DFT results

crystal  space group  system  method  remark  result
the gas-phase oxidative addition Rh(EtCp)(CO) + CH4 → RhH(EtCp)(CH3)(CO)  -  -  ωB97X-D3(BJ)  -  first reactant's Hirshfeld charge on rhodium 0.21 e; second reactant's reacting C–H bond length 1.10 angstrom; Mayer's bond order for the reacting carbon-hydrogen bond in the second-listed reactant 1.00; Hirshfeld charge on C in the second reactant -0.17 e
nickel (Ni)  No. 225  migration of the phosphorus interstitial, ferromagnetic, under 1 bar of P2, as if the solution stayed dilute and no compound formed  r2SCAN + harmonic transition-state theory on rescaled RPBE geometries and vibrations  not checked against measurements; this functional tends to overestimate metals' moments  log₁₀ of the permeability Φ (atoms m⁻¹ s⁻¹) at 100 °C -8.5; log₁₀ of the permeability Φ (atoms m⁻¹ s⁻¹) at 400 °C 3.5; log₁₀ of the permeability Φ (atoms m⁻¹ s⁻¹) at 800 °C 9.1